Computed values

crystal & symmetry & case & functional & remark & result \\
\hline
Ta on Zr's site in amorphous Zr41Si11N48 & - & mean over sites & r²SCAN & not checked against measurements; a learned potential made the glass; the electronic state varies in some hops; sites were chosen for an easy hop of the host's atom & barrier to jump into a neighbouring Zr vacancy 2.25 eV; excess activation energy of vacancy-mediated hopping over Zr's own (hop barrier difference less vacancy binding) 0.26 eV \\
ZrS$_{2}$-supported SnSSe layer (S-Sn-Se upward) in AbC BaC registry & - & sites lettered from the bottom, anions in capitals, strained to a common lattice & HSE06 on r²SCAN+rVV10 geometries & not checked against measurements & calculated band gap 1.58 eV \\
θ-Al$_{2}$O$_{3}$ & No. 12 & complex of H at an interstitial site and H at an interstitial site, charge -1, spin 1/2, about C1 symmetry, nucleus: O with 1 H at 1.50 Å and 3 Al at 1.84 to 1.92 Å, 1.5 Å from the atom with the most spin & r²SCAN on HSE06 geometries & this charge is never the stable one; in a test radical the isotropic part was over 25% off the all-electron value & Fermi contact hyperfine coupling a$_{iso}$ of ¹⁷O -144 MHz; ¹⁷O anisotropic HFCC A$_{aniso}$ (A∥ = A$_{iso}$ + 2A_aniso) -37.4 MHz \\
solid In(C13H25N2)(Me)2 (C13H25N2 has SMILES CC(=CC(C)=NC(C)(C)C)[N-]C(C)(C)C) & - & molecular crystal, space group Fdd2, 2 formula units per primitive cell, hypothetical packing copied from the Al analogue & rev-vdW-DF2 & the real compound may be bridged, and far less volatile & average In-N bond distance 2.222 Å; average In-C bond distance 2.190 Å; minimum intermolecular C–H distance 2.70 Å; shortest intermolecular H···H distance 2.28 Å; shortest intermolecular C···C distance 3.54 Å \\
GeH$_{4}$ adsorbed on the clean β-Si$_{3}$N$_{4}$(0001) surface & - & coverage 0.67 per nm², intact & r²SCAN+rVV10 & the surface is metastable, as it has a lower form; at best metastable, as a reacted form is lower in r2SCAN+rVV10 & shortest bond length between an H atom of the adsorbate and an Si atom of the surface 1.64 Å; largest Ge-H bond length change upon adsorption 0.117 Å \\
A-type La$_{2}$O$_{3}$ & - & complex of F at the O position and Sr at the La position, charge +1, spin 1/2, on the O site with 6 La at a mean 2.73 Å, about C1 symmetry, nucleus: O with 4 La at 2.36 to 2.52 Å, 2.98 Å from the atom with the most spin & DD-PBE0 on HSE06 geometries & a lower, rearranged state exists & Fermi contact hyperfine coupling a$_{iso}$ of ¹⁷O -5.94 MHz; ¹⁷O anisotropic HFCC A$_{aniso}$ (A∥ = A$_{iso}$ + 2A_aniso) -9.25 MHz; ¹⁷O C$_{Q}$ -1.52 MHz; integrated spin magnetization in the atom's Voronoi volume 0.053 electrons \\
cyclo[CH(SiI)CHCHCHCH](ads) → cyclo[CH(Si)CHCHCHCH](ads) + I(ads) over Si-terminated Mo$_{5}$Si$_{3}$ (110) & - & - & rev-vdW-DF2 & the barrier may be far too high, as the path may not begin at the reactant's lowest pose & d$_{TS}$(I-Si), breaking bond 3.31 Å; transition-state imaginary-mode wavenumber with immobile slab atoms, sign dropped 26 cm⁻¹; total net Bader charge of the adsorbed species in the TS geometry -1.41 e; zero-point vibrational energy correction to the forward reaction barrier 0.00 eV \\
(001)Si/Si$_{4}$O$_{5}$N$_{2}$ structure & - & Si atom (bonded to 1 H at 1.58 Å, 1 O at 1.66 Å, 1 F at 1.70 Å and 2 Si at 2.34 to 2.39 Å; bonded to the added F; 0.9 Å into the Si from the interface) at a regular Si-Si bond with added F (charge -1; 1.0 Å into the Si from the interface) in a stack & PBEsol ΔSCF on HSE06 geometries & atoms' shifts narrowly missed their lab check; one small model of the interface; atoms move off their sites; a bond of the stack has broken; the frozen core made Si's shifts 12% too large in test molecules & ΔE$_{B}$(Si 2p) referenced to the mean E$_{B}$ inside the Si without the defect 0.50 eV; Si 2p core-level shift in the initial-state approximation, relative to the average for atoms inside the silicon in the absence of the defect -0.08 eV; total minus initial-state Si 2p binding energy shift, both relative to the interior average of the defect-free Si 0.58 eV \\